DFT results

[PBEsol+DMFT] Nb4VC2N3 (P3m1, no. 156): largest local d moment surviving at long times in the paramagnet = 0.216 μ_B, largest unscreened (instantaneous) d-shell local moment = 1.744 μ_B
[r2SCAN+rVV10] CaCr2B6 (Immm, no. 71): cell volume per atom = 9.1 Å³ per atom
[r2SCAN] CaH12O6Cl2 (P321), S substituting for O (3-fold site), 1 in 12: ΔE_sub = 3.27 eV
[HSE06] ZnPbF6 (R-3, no. 148), Au-for-Zn substitution (AuZn), 1 in 4 (remark: doubtful): computed largest energy gap near the Fermi level = 1.658 eV
[r2SCAN+D4] AsSeS (P1, no. 1), neutral missing As atom (VAs) (site 2 of 2), 36-atom cell: computed largest energy gap near the Fermi level = 1.145 eV, computed ε(lowest unoccupied) − ε(highest occupied) = 0.000 eV
[r2SCAN+D4] MgAl2Se4 (R-3m, no. 166), 2D sheet, 1 layer: reciprocal of the direction-averaged inverse hole effective mass = 0.585 m₀
[PET-OMat-S (machine-learned potential)] Pt5Al (P4/mmm, no. 123), (110) slab, 7.9 Å film: surface energy = 1.73 J/m²
[HSE06] ScNiAl4 (P21/m, no. 11), Ga-for-Al substitution (GaAl) (4-fold site), 1 in 16: ΔE_sub = 0.10 eV
[TM] LaO3 (Cmcm): computed electronic band gap = 0.00 eV
[r2SCAN] La2AuGe (Fm-3m, no. 225), (110) slab, 10.5 Å film: electron work function = 2.90 eV
[r2SCAN+rVV10] 6H-SiC (P63mc, no. 186), Cu-for-Si substitution (CuSi) (site 1 of 3), 1 in 24: ΔE_sub = 5.08 eV
[r2SCAN] Ba9Ga4 (I4/m, no. 87): ΔEf = -0.28 eV atom⁻¹
[r2SCAN] Ba4ScNb3O12 (Im-3m), neutral O interstitial, 40-atom cell: largest host-atom relaxation distance = 1.058 Å
[HSE06] Ga8P5Sb3 (R3, no. 146), neutral missing Ga atom (VGa) (next to 2 P and 2 Sb), 32-atom cell, from the pure elements (remark: doubtful: it includes the strain energy of another functional's geometry): formation energy = 2.29 eV
[r2SCAN] TaNb2Al9 (C2/m), (100) surface, 4.3 Å film: density of states within about 0.2 eV of the Fermi energy = 1.101 states/eV per atom
[HSE06] AuSiAs (P1, no. 1), P-for-Si substitution (PSi) (site 2 of 2), 1 in 12: computed largest energy gap near the Fermi level = 0.657 eV, computed ε(lowest unoccupied) − ε(highest occupied) = 0.000 eV